Calculated properties

[r2SCAN] CoAgAl2 (Fm-3m), neutral missing Ag atom (v_Ag), 32-atom simulation cell: near-Fermi-level density of states (DOS, window half-width ≈ 0.4 eV) = 0.422 states/eV per atom, spin polarization near the Fermi level = -42.34 %, maximum atom-resolved spin moment = 1.501 μB
[PBEsol] MgHfPtPd (F-43m): E_f = -0.86 eV/atom
[HSE06] TaPO5 (P4/nmm), Ge substituting for P, 1 in 8 (remark: doubtful: it includes the strain energy of another functional's geometry): substitutional energy = 6.10 eV
[LDA] Sc4As2PSe (P4/mmm): near-Fermi-level density of states (DOS, window half-width ≈ 0.4 eV) = 0.247 states/eV per atom, mixing energy relative to Sc4As3Se and Sc4P3Se in the Pm-3m structure = 5.761 meV/atom